DFT results

TaSi₂ (P6₂22, No. 180), V_Si–H complex | RPBE on rescaled r2SCAN geometries (remark: not checked against measurements) | log10 of the vacancy-to-host-atom ratio at which half of the hydrogen is trapped at 100 °C -13.4 | log10 of the vacancy-to-host-atom ratio at which half of the hydrogen is trapped at 400 °C -7.7 | log10 of the vacancy-to-host-atom ratio at which half of the hydrogen is trapped at 800 °C -5.1